We ran r²SCAN on InAl4AsSb4 (space group R3m) (+1.5% uniaxial strain along [11-20]) and found that its mean transverse strain is -0.373 %.

We ran HSE on trigonal Ca2BaBr6 (space group P-31m) (+2.4% [0001] uniaxial strain) and found that its mean transverse strain is -0.760 %.

When PtTe2 (space group P-3m1) (+0.5% uniaxial strain along [11-20]) is calculated with r²SCAN, the mean transverse strain is -0.251 %.

When tetragonal Ga2TiMg (space group P4/mmm) (+0.8% [001] uniaxial strain) is calculated with r²SCAN, the mean transverse strain is -0.196 %.

When tetragonal InZnSr4 (space group P4/mmm) (-2.4% [001] uniaxial strain) is calculated with r²SCAN, the mean transverse strain is 0.641 %.

We ran HSE on tetragonal ZnBeGe2As4 (space group I-4) (+1% [110] uniaxial strain) and found that its mean transverse strain is -0.204 %.

When 1T-VS2 (space group P-3m1) (+2.4% uniaxial strain along [11-20]) is calculated with r2SCAN+D3(BJ), the mean transverse strain is -0.600 %.

When trigonal TiHf4S6Se4 (space group P3m1) (-1% [1-100] uniaxial strain) is calculated with r2SCAN+D3(BJ), the mean transverse strain is 0.183 %.

When CaSn2 (space group P-3m1) (+3% uniaxial strain along [11-20]) is calculated with r²SCAN, the mean transverse strain is -1.077 %.

We ran r²SCAN on In3Ga2N4As (space group R3m) (+1.5% uniaxial strain along [0001]) and found that its mean transverse strain is -0.354 %.

We ran r²SCAN on hexagonal BaSi2 (space group P6/mmm) (+0.5% [11-20] uniaxial strain) and found that its mean transverse strain is -0.220 %.

When hexagonal Pd2Si3 (space group P6_3/mmc) (+1.2% [0001] uniaxial strain) is calculated with r²SCAN, the mean transverse strain is -0.445 %.

We ran r²SCAN on tetragonal Ni2B (space group I4/mcm) (-2.4% [001] uniaxial strain) and found that its mean transverse strain is 0.693 %.

When tetragonal Ni5Co (space group P4/mmm) (-0.8% [110] uniaxial strain) is calculated with r²SCAN, the mean transverse strain is 0.308 %.

We ran GGA-PBEsol on hcp Co (space group P6_3/mmc) (-2% [1-100] uniaxial strain) and found that its mean transverse strain is 0.607 %.

We ran r²SCAN on tetragonal SnC (space group P4_2/mnm) (-0.5% [001] uniaxial strain) and found that its mean transverse strain is 0.121 %.

When trigonal CV2 (space group P-3m1) (+2% [0001] uniaxial strain) is calculated with r²SCAN, the mean transverse strain is -0.327 %.

When CdI2-type VI2 (space group P-3m1) (+3% [1-100] uniaxial strain) is calculated with HSE06+D3, the mean transverse strain is -0.754 %.

We ran r²SCAN on trigonal Mg5BaP4 (space group P-3m1) (+0.75% [1-100] uniaxial strain) and found that its mean transverse strain is -0.229 %.

When tetradymite-type Bi2Te2Se (-1.5% [1-100] uniaxial strain) is calculated with r2SCAN+D3(BJ), the mean transverse strain is 0.492 %.

When trigonal SnTiZrS6 (space group P3m1) (+2% [11-20] uniaxial strain) is calculated with r2SCAN+D3(BJ), the mean transverse strain is -0.399 %.

When tetragonal BiGd2O2 (space group I4/mmm) (+0.5% [001] uniaxial strain) is calculated with GGA-PBEsol, the mean transverse strain is -0.097 %.

We ran r²SCAN on tetragonal ordered Ge0.125Si0.875 (space group P-4m2) (-4.5% [001] uniaxial strain) and found that its mean transverse strain is 1.308 %.

We ran HSE06+D3 on hexagonal ZrS2 (space group P6_3mc) (+3.6% [0001] uniaxial strain) and found that its mean transverse strain is -0.082 %.